Simulation summary

formula; symmetry; theory; remark; magnetization M [Bohr magnetons per atom]
SrCoOS; P63mc; r2SCAN meta-GGA; -; 0.0
RbBaNiO₃; P2₁/m; HSE06 hybrid DFT; -; 0.0
Ba₃Mn₄Ni₂P₆; P-3m1; r2SCAN meta-GGA; -; 0.0
Tm₅Re₂O₁₂; C2/m; r2SCAN meta-GGA; "4f moments left out; the magnetic order is undecided"; 0.1
ThIrSb; F-43m; r2SCAN meta-GGA; -; 0.0
Cs₃V₂O₅F₄; P1; r2SCAN meta-GGA; -; 0.0
PbCdOF₂; Cmcm; r²SCAN+rVV10; -; 0.0
NaCl-type lanthanum mononitride; -; BEEF-vdW; -; 0.0
NaCoSi₂O₆; C2/c; r2SCAN meta-GGA; -; 0.0
Re₂B₃; P6₃/mmc; r2SCAN meta-GGA; -; 0.0
TlLaTe2; R3m; r2SCAN meta-GGA; -; 0.0
AuMo₂S₄Cl; Pmm2; r²SCAN+rVV10; -; 0.0
Na₂CaHfH₈; I-4; r2SCAN meta-GGA; -; 0.0
Li₃Rh₃In₂; Pn-3m; r2SCAN meta-GGA; -; 0.0
Cs₃Mn₄Fe₂Sb₆; C2/m; r2SCAN meta-GGA; -; 0.0
CuTaMo₂S₆; P6₃/mcm; r²SCAN+rVV10; -; 0.0
barium tungsten oxide; I-42m; r2SCAN meta-GGA; -; 0.0
elpasolite Rb₂KScF₆; Fm-3m; r²SCAN+rVV10; -; 0.0
K₃NaSn₂O₆; C2/m; r²SCANh; -; 0.0
Sr3CrN3; P63/m; r2SCAN meta-GGA; -; 0.0
Ta3Ni2Te4; P2/m; r²SCAN+rVV10; -; 0.0
TlYSe₂; R-3m; HSEsol; -; 0.0
lead scandium antimonate; R3; r²SCAN+rVV10; -; 0.0
LaPd3S4; Pm-3n; DFT (PBE); -; 0.0